Crystal	Symmetry	System	Theory	Remark	Result
GaYN2	P4/mmm	-	PW91	doubtful: the average over energy may be far from the value at the Fermi level itself, and can even change the other way	mean density of states in a window of roughly ±0.2 eV centred on EF 0.143 states/eV per atom
cubic ordered ZnSe0.75S0.25	Pm-3m, cubic	-	DFT (PBEsol)	-	mean density of states in a window of roughly ±0.2 eV centred on EF 0.261 states/eV per atom
Cu	Fm-3m	-	PBE+SOC	-	mean density of states in a window of roughly ±0.2 eV centred on EF 0.313 states/eV per atom; average vF 10.76 10⁵ m/s
hexagonal YHf2Zr	P-6m2, hexagonal	under 0.5 GPa pressure	DFT (PBEsol)	-	mean density of states in a window of roughly ±0.2 eV centred on EF 0.912 states/eV per atom; average vF 2.678 10⁵ m/s
tetragonal platinum dialuminide	I4/mmm, tetragonal	-	DFT (PBE)	-	mean density of states in a window of roughly ±0.2 eV centred on EF 0.241 states/eV per atom; average vF 9.672 10⁵ m/s; polycrystalline shear modulus in the Voigt-Reuss-Hill approximation 45.26 GPa; Young's modulus (Voigt–Reuss–Hill average) 123.0 GPa; C11 166.4 GPa; C12 155.0 GPa
Fe2CoMn	P4/mmm	-	DFT (PBEsol)	-	mean density of states in a window of roughly ±0.2 eV centred on EF 1.563 states/eV per atom; average vF 2.811 10⁵ m/s; largest on-site spin moment 0.257 Bohr magnetons
AuCuSn2	P-6m2	-3% uniaxial strain along [1-100]	DFT (PBEsol)	-	mean density of states in a window of roughly ±0.2 eV centred on EF 0.348 states/eV per atom; E_strain 4.778 meV/atom; longitudinal stress in uniaxial tension (+) or compression (−) -2.156 GPa
monoclinic Nb2Mo3	C2/m, monoclinic	+1% uniaxial deformation along [100]	r2SCAN meta-GGA	-	mean density of states in a window of roughly ±0.2 eV centred on EF 0.529 states/eV per atom; E_strain 0.888 meV/atom; longitudinal stress in uniaxial tension (+) or compression (−) 1.781 GPa
tetragonal Mn3Co3Pt2	P-4m2, tetragonal	-	DFT (PBE)	-	mean density of states in a window of roughly ±0.2 eV centred on EF 1.473 states/eV per atom; spin polarisation near the Fermi level -7.38 %; largest on-site spin moment 3.253 Bohr magnetons
orthorhombic MnFePd3Ni3	Pmm2, orthorhombic	+1.6% uniaxial deformation along [001]	DFT (PBEsol)	-	mean density of states in a window of roughly ±0.2 eV centred on EF 0.720 states/eV per atom; spin polarisation near the Fermi level -38.16 %; largest on-site spin moment 3.601 Bohr magnetons; E_strain 1.414 meV/atom; longitudinal stress in uniaxial tension (+) or compression (−) 2.362 GPa
cubic MgAuSn	F-43m, cubic	lattice parameters set to MgCuSn values	DFT-LDA	-	mean density of states in a window of roughly ±0.2 eV centred on EF 0.301 states/eV per atom; average vF 11.01 10⁵ m/s
Ru7Rh	Amm2	-	DFT-LDA	-	mean density of states in a window of roughly ±0.2 eV centred on EF 0.832 states/eV per atom